1. Lu2MnAu2 (space group P4/mbm, No. 127): r²SCAN density 12.21 g/cm³, cohesive energy 4.39 eV/atom, states at Fermi level 0.914 per eV per atom
2. Ba2Cu2ThSe5 (space group C2/m, No. 12): r²SCAN density 6.36 g/cm³, energy above competing phases -18 meV/atom, cohesive energy 4.72 eV/atom
3. BaBe4F10 (space group I-4, No. 82): r²SCAN+rVV10 density 2.60 g/cm³, cohesive energy 5.34 eV/atom
4. NbPdP8 (space group P-31c): GGA-PBEsol density 4.78 g/cm³, states at Fermi level 0.43 per eV per atom
5. Re2O5 (space group C2/c, No. 15): GGA-PBE density 9.35 g/cm³, energy above competing phases 77 meV/atom, cohesive energy 5.99 eV/atom, states at Fermi level 0.29 per eV per atom; vs measured: Re2O5 (tetragonal): density 7 g/cm³
6. OsCl5 (space group C2/m): r²SCAN+rVV10 density 4.19 g/cm³, energy above competing phases -55 meV/atom, cohesive energy 3.20 eV/atom
7. CdIBr (space group R-3, No. 148): GGA-PBE density 3.45 g/cm³, energy above competing phases 7 meV/atom, cohesive energy 1.89 eV/atom
8. YbSbO4 (space group I41/amd, No. 141): r²SCAN density 6.99 g/cm³, energy above competing phases 215 meV/atom, cohesive energy 4.88 eV/atom
9. K2CuPtCl6 (space group P21, No. 4): r²SCAN+rVV10 density 3.66 g/cm³, energy above competing phases 59 meV/atom, cohesive energy 3.34 eV/atom
10. double perovskite Gd2MgIrO6: r²SCAN density 8.89 g/cm³, energy above competing phases 13 meV/atom, cohesive energy 6.14 eV/atom
11. Ca2CoFeO6 (space group P21/c): r²SCAN+U density 4.55 g/cm³, energy above competing phases 53 meV/atom, states at Fermi level 0.01 per eV per atom
12. Cs3AuSn2 (space group I-42m, No. 121): r²SCAN density 3.89 g/cm³, energy above competing phases 65 meV/atom, cohesive energy 2.34 eV/atom